DFT results

CaIn2F8 (space group C2/m), holes by r2SCAN with spin–orbit coupling (remark: The holes are so heavy that they may hop rather than move in bands, which the calculation assumes) → thermoelectric power (TEP) at 600 K with doping of 1e+18 per cubic centimetre 886 uV/K, thermoelectric power (TEP) at 600 K with doping of 1e+19 per cubic centimetre 688 uV/K, thermoelectric power (TEP) at 600 K with doping of 1e+20 per cubic centimetre 489 uV/K, thermoelectric power (TEP) at 600 K with doping of 1e+21 per cubic centimetre 291 uV/K
Ba2ZrSe2S2 (space group I4/mmm), holes by r2SCAN with spin–orbit coupling (remark: The undoped crystal's own electrons and holes change the coefficient by 10 μV/K or more up to 10¹⁸ per cm³ at 600 K and up to 10¹⁹ at 900 K, and the second set's often at heavier doping and lower temperature too. Those values, of which some even have their sign reversed, hang on the gap, and on giving electrons and holes the same relaxation time. r2SCAN usually makes a gap too narrow. HSE06 gives these bands a gap of 1.03 eV) → thermoelectric power (TEP) at 600 K with doping of 1e+18 per cubic centimetre 575 uV/K, thermoelectric power (TEP) at 600 K with doping of 1e+19 per cubic centimetre 479 uV/K, thermoelectric power (TEP) at 600 K with doping of 1e+20 per cubic centimetre 292 uV/K, thermoelectric power (TEP) at 600 K with doping of 1e+21 per cubic centimetre 129 uV/K
CdZn4O5 (space group I-4m2), electrons by r2SCAN with spin–orbit coupling (remark: The undoped crystal's own electrons and holes change the coefficient by 10 μV/K or more up to 10¹⁸ per cm³ at 900 K, and the second set's often at heavier doping and lower temperature too. Those values hang on the gap, and on giving electrons and holes the same relaxation time. r2SCAN usually makes a gap too narrow. HSE06 gives these bands a gap of 1.88 eV) → thermoelectric power (TEP) at 600 K with doping of 1e+18 per cubic centimetre -349 uV/K, thermoelectric power (TEP) at 600 K with doping of 1e+19 per cubic centimetre -170 uV/K, thermoelectric power (TEP) at 600 K with doping of 1e+20 per cubic centimetre -58 uV/K
CaSr2AsN (space group Imma), conduction electrons by HSE06 with spin–orbit coupling → thermoelectric power (TEP) at 600 K with doping of 1e+18 per cubic centimetre -407 uV/K, thermoelectric power (TEP) at 600 K with doping of 1e+19 per cubic centimetre -218 uV/K, thermoelectric power (TEP) at 600 K with doping of 1e+20 per cubic centimetre -82 uV/K